DFT results

* orthorhombic NbMo2B4 (niobium molybdenum boride) (space group Immm): r2SCAN volume 9.8 Å³ per atom
* trigonal NaCaNpCl6 (sodium calcium neptunium chloride) (space group P-31c): r2SCAN+U volume 29.1 Å³ per atom
* monoclinic SbXeF7 (space group P2_1/c): r2SCAN+rVV10 volume 16.8 Å³ per atom
* hexagonal Ti2N2S (space group P6_3/mmc): r2SCAN volume 12.0 Å³ per atom